Task: estimate the r²SCAN+rVV10 with HSE06 band edges result for Ir on Ge's site in cristobalite-like GeSe2 [I-42d] (remark: a further charge may be stable).
Answer: highest stable charge state 1 e and lowest stable defect charge state -3 e

Q: What does harmonic transition-state theory on optB88-vdW//rev-vdW-DF2 give for the reaction RuOF4* → RuF4* + O* on Ru(0001) precovered with 9.8 O per nm² (1.02 nm² cell) (remark: the same calculation in rev-vdW-DF2 missed its lab check on clean surfaces' barriers; may be too fast, as any rise to the separated fragments isn't counted)?
A: The decadic logarithm of the reactive sticking coefficient at 300 °C in the absence of blocking by the layer is 0.0.

Task: estimate the r²SCAN+rVV10 result for fluorinated anatase TiO$_{2}$(001) with 4.7 terminal F per nm², after adsorption of 1.6 HF per nm² (1.28 nm² supercell) (remark: a rebuilt layer, which a real surface needn't reach).
Answer: valence band maximum of the slab's upper half relative to vacuum -8.29 eV and lowest unoccupied eigenvalue of the upper half of the slab, aligned to the vacuum level -5.50 eV

Task: estimate the HSE06 on r²SCAN+rVV10 geometries result for sphalerite-structure GaN:(Zn,Ge) with 4.17 at.% Zn and 4.17 at.% Ge relative to all cations (relaxed lattice parameters and positions (zero stress), one Ga$_{44}$Zn$_{2}$Ge$_{2}$N$_{48}$ SQS, no configurational averaging) (remark: not checked against measurements).
Answer: valence band edge relative to the wurtzite VBM, with levels aligned at the anions 0.36 eV and CBO with respect to the wurtzite phase (anion-aligned, positive if higher than in wurtzite) -0.20 eV

Task: estimate the HSE06 ΔSCF on r²SCAN+rVV10 geometries result for a surface Hf atom (bonded to 5 O and F, and to F of the adsorbate; 3.1 Å below the adsorbate-free surface's top heavy atom) beside intact adsorbed BF3 on amorphous HfO$_{2}$ bearing 6.7 fluorine atoms per square nanometer (surface coverage 0.84 nm⁻²) (remark: its lab check passed, but had no case like this; one small patch, and a learned potential made the glass; the surface is metastable, as it has a lower form; less sure for a transition metal in a compound).
Answer: Hf 4f7/2 relative binding energy (substrate line set to zero) 0.95 eV

Q: What does transition-state theory on r²SCAN+rVV10 give for the ligand transfer F* + TiCl4 → Cl* + TiFCl3, which hands Cl to a top Sn atom (originally bonded to 5 O and 1 F) on fluorinated rutile SnO$_{2}$(110) surface with F coverage of 9.3 nm⁻² (1.29 nm² supercell) (remark: this method missed its lab check on barriers; a higher saddle may lie on the way; sensitive to the slab's thickness)?
A: The base-10 logarithm of the forward rate per unoccupied site in s⁻¹, from the gas at 1 Torr, 150 °C is 1.2, the base-10 logarithm of the forward rate per unoccupied site in s⁻¹, from the gas at 1 Torr, 250 °C is 1.1, the base-10 logarithm of the forward rate per unoccupied site in s⁻¹, from the gas at 1 Torr, 350 °C is 1.0, the log10 k (k in s⁻¹) at 150 °C, starting from the adsorbed state is 7.6, the log10 k (k in s⁻¹) at 250 °C, starting from the adsorbed state is 8.4 and the log10 k (k in s⁻¹) at 350 °C, starting from the adsorbed state is 9.0.

Q: What does LC-ωPBE-D3(BJ)/SMD//B3LYP-D4 give for the aqueous cleavage of the In-N bond of InF2(H2O)-NHIn(OH)2(H2O) (a cluster model of InN) by HF2⁻ (3 further explicit waters, etchant at 1 mol/L, an alternative to the lowest path found, a path on which the metal first binds the new group) (remark: this method missed its lab check; the metal has fewer neighbors than in many solids, so may react far more easily than its film; the metal may hold too few waters; ωB97M-V's barriers on metals are below measured ones; forms with a further bridge, which can be much lower, were left out)?
A: The effective activation Gibbs energy at 25 °C (maximum rise above the lowest preceding minimum, reactants included) is 76.9 kJ/mol.

Task: estimate the HSE06 on r²SCAN geometries result for an O atom (bonded to 3 In and 1 Ga at 1.90 to 2.32 Å) in amorphous InGaO_x (In/Ga = 2/1) (sample 7, generated by quenching, no defect introduced) (remark: such values missed their lab check; a learned potential made the glass).
Answer: C_Q(¹⁷O) -2.91 MHz

Task: estimate the CCSD(T)//ωB97X-D3(BJ) result for the gas-phase dissociative ionization e⁻ + Si(SiMe3)F3 → Si(SiMe3)F2 + F⁺ + 2 e⁻ (remark: not checked against measurements).
Answer: thermodynamic threshold (T = 0 K) 24.24 eV

Task: estimate the r²SCAN+rVV10//rev-vdW-DF2 result for the reaction HCOOH* → HCOO* + H* on Rh(111) precovered with 1.3 hfac per nm² (1.57 nm² cell, hfac: hexafluoroacetylacetonate) (remark: the same calculation in rev-vdW-DF2 missed its lab check on clean surfaces' barriers; any barrier to entering the layer is left out; the slab's lower magnetic state isn't used).
Answer: saddle-point energy with respect to the gaseous reactant -0.65 eV

Q: What does HISS give for a vacant Si site near the boundary between Al$_{2}$O$_{3}$ and a Si(001) substrate (0.4 Å into the Si from interface 2, the lower (001) face of Si against Al2O3, at a site bonded to 2 O + 2 Si) (remark: one site in one model; shallow levels aren't counted; includes a wider rearrangement of the stack; the carrier is trapped on other atoms nearby; its rebonding leaves an atom further out short of a bond)?
A: The energetically favored charge state with E$_{F}$ at the VBM of silicon is 1 e and the equilibrium charge state at E$_{F}$ = E$_{C}$ in Si is -2 e.

Task: estimate the HSE06 ΔSCF result for an O atom (bonded to 3 Hf at 2.06 to 2.12 Å; 3.3 Å from the defect's centre; 1.8 Å into the amorphous HfO2 from the interface) at interstitial O (charge -2; 1.1 Å into the amorphous InGaZnO4 from the interface) in a stack of amorphous HfO$_{2}$ film on amorphous InGaZnO$_{4}$ (remark: atoms' shifts narrowly missed their lab check; one small model of the interface; includes a wider rearrangement of the stack; atoms move off their sites).
Answer: O 1s BE shift (reference: mean peak position inside the amorphous HfO$_{2}$, defect absent) -0.38 eV

Q: What does LAK on r²SCAN geometries give for InGaZnO4 (R3m) with La on 6.25% of the Zn sites (7.7×10²⁰ cm⁻³) (crystal with Ga and Zn in separate layers, periodic array of neutral dopants, at the undoped r2SCAN lattice, no spin-orbit coupling) (remark: the same calculation in HSE06 missed its lab check)?
A: The theoretical doping-induced band gap change between the host-like band edges is 0.114 eV.

Q: What does HSE06 on r²SCAN geometries give for an O atom (bonded to 3 Ga at 1.83 to 2.10 Å) in a-In–Ga–Zn–O with cation ratio In:Ga:Zn = 1:4:1 (sample 4, generated by quenching, no defect introduced) (remark: such values missed their lab check; a learned potential made the glass)?
A: The C_Q(¹⁷O) is 5.67 MHz.

Q: What does HISS give for interstitial O near the interface of amorphous SiO2 on amorphous InGaZnO4 (model 2) (0.4 Å into the amorphous SiO2 from interface 2, bonded to 2 O at charge +2, bonded to 1 Si + 2 Zn at charge -2) (remark: one site in one model; the same calculation in HSE06 missed its lab check)?
A: The ε(+2/+1) − E$_{VBM}$, a-InGaZnO$_{4}$ is 1.74 eV and the ε(+1/0) − E$_{VBM}$, a-InGaZnO$_{4}$ is 1.73 eV.

Task: estimate the DFT-r2SCAN result for Cr in an interstitial position ($\mathrm{Cr_{i}}$) in RhSi [Pnma] (remark: not checked against measurements).
Answer: Cr defect formation energy (reference: elemental bulk Cr) 3.25 eV

Task: estimate the CCSD(T)//ωB97X-D3(BJ) result for the gas-phase dissociation SeCl(OSiMe3) → SeCl + OSiMe3 (remark: not checked against measurements).
Answer: bond dissociation energy (BDE) at 0 K 2.94 eV

Task: estimate the DFT-r2SCAN result for B on Si's site next to F on O's site in HfSiO4 [I41/amd] (charge 0, atom: F with 2 Hf at 2.08 to 2.21 Å, 1 B at 2.25 Å and 2 O at 2.39 to 2.45 Å, part of the defect).
Answer: ground-state Bader charge of F -0.76 e

Q: What does DFT-r2SCAN give for P replacing O ($\mathrm{P_{O}}$) in beta-Ga$_{2}$O$_{3}$ [C2/m] (O site, CN = 3 (Ga), d$_{avg}$ = 1.91 Å, M = 1 μB (q = +2), 0 μB (q = +1), metastable at q = +1) (remark: one charge is never the lowest (negative U); this method missed its lab check)?
A: The trap level E$_{t}$ − E$_{v}$ (2+/1+) is 1.33 eV and the trap depth E$_{c}$ − E$_{t}$ (2+/1+) is 1.69 eV.

Task: estimate the r²SCAN molecular dynamics result for one impact of a neutral 50 eV Ar atom on a-Si$_{3}$N$_{4}$ with F and NH (rearranged structure) (incident along the surface normal, impact point 0.1 Å from the centre of the widest gap among the topmost atoms, path 0.24 Å from H at 1.7 Å below the top and 0.37 Å from N at 2.5 Å below the top, substrate at 0 K, snapshot at maximum force on the projectile) (remark: the slab is thin for this impact; one trajectory, not a mean; a learned potential made the glass).
Answer: projectile depth coordinate measured from the host's highest atom (positive into the solid) 1.17 Å

Q: What does harmonic transition-state theory on r²SCAN+rVV10//rev-vdW-DF2 give for the copper–ligand dissociation step Cu(CH$_{3}$N(CH$_{2}$)CH$_{2}$CH(CH$_{3}$)O)* → Cu* + CH$_{3}$N(CH$_{2}$)CH$_{2}$CH(CH$_{3}$)O* on the Al/Cu-terminated θ-CuAl$_{2}$(101) slab (remark: the same calculation in rev-vdW-DF2 missed its lab check on barriers; the surface itself rearranges; an earlier saddle may be higher)?
A: The log10 k$_{fwd}$ (s⁻¹) at 200 °C is 5.2, the log10 k$_{fwd}$ (s⁻¹) at 300 °C is 6.5, the log10 k$_{fwd}$ (s⁻¹) at 400 °C is 7.4 and the log₁₀(k_−1/s⁻¹), reverse step, per site with θ = 1 for each reacting adsorbate, T = 300 °C is 7.6.

Q: What does HISS give for Fe-on-Ga substitutional defect near the amorphous Al$_{2}$O$_{3}$/amorphous InGaZnO$_{4}$ heterointerface (0.4 Å from interface 2 in a-InGaZnO$_{4}$, coordinated by 5 O) (remark: one site in one model)?
A: The ε(+1/0) − E$_{VBM}$, a-InGaZnO$_{4}$ is 1.25 eV.

Task: estimate the DFT-HSE06 result for a Ga-on-As antisite next to Si replacing As ($\mathrm{Ga_{As}}$–$\mathrm{Si_{As}}$) in GaAs (charge 0, spin 1/2, about C1 symmetry, nucleus: Ga with 3 As at 2.43 to 2.47 Å and 1 Ga at 2.52 Å, 2.52 Å from the atom with the most spin) (remark: sensitive to the k-mesh).
Answer: ∫(ρ↑ − ρ↓) dV over the atom's Voronoi cell 0.156 electrons, PAW-sphere s spin population of the atom 0.015 electrons, p-orbital spin population in the atom's PAW sphere 0.122 electrons and d contribution to the site's PAW-sphere spin magnetisation 0.012 electrons

Q: What does r²SCAN+rVV10 give for a Si dangling bond back-bonded to two O atoms and one Si atom near the SiO$_{2}$/Si$_{0.75}$Ge$_{0.25}$(110) interface (Si$_{0.75}$Ge$_{0.25}$ strained to Si) (1.4 Å into the amorphous SiO2 from interface 1, total charge 0, reaction: Si• + H2 → Si-H + H) (remark: one path at one site in one model; the same calculation in HSE06 missed its lab check)?
A: The ΔE of reaction, isolated reactants to isolated products is 0.83 eV.